{"formula": "TaC", "sg": "Fm-3m", "case": "Ag migration by the vacancy mechanism, on Ta's site, paired with a vacancy of Ta", "xc": "PBEsol on r2SCAN geometries", "remark": "the same calculation in r2SCAN missed its lab check", "activation energy of diffusion at a fixed vacancy concentration [eV]": 4.66}
{"formula": "cubic nickel monoaluminide (NiAl)", "sg": "Pm3̄m", "case": "vacancy-mediated migration of Fe, substitutional on the Ni site, paired with V_Ni", "xc": "PBEsol on r2SCAN geometries", "remark": "the same calculation in r2SCAN missed its lab check; an upper bound", "activation energy of diffusion at a fixed vacancy concentration [eV]": 2.92}
{"formula": "tetragonal molybdenum disilicide (MoSi₂)", "sg": "I4/mmm", "case": "vacancy-mediated migration of Ge, substitutional on the Si site, paired with V_Si", "xc": "RPBE on r2SCAN geometries", "remark": "the same calculation in r2SCAN missed its lab check; may not be converged with the cell's size", "activation energy of diffusion at a fixed vacancy concentration [eV]": 0.46}
{"formula": "cubic hafnium nitride (HfN)", "sg": "Fm3̄m", "case": "vacancy-mediated migration of Mn, substitutional on the N site, paired with V_N", "xc": "optB86b-vdW on r2SCAN geometries", "remark": "the same calculation in r2SCAN missed its lab check", "activation energy of diffusion at a fixed vacancy concentration [eV]": 2.36}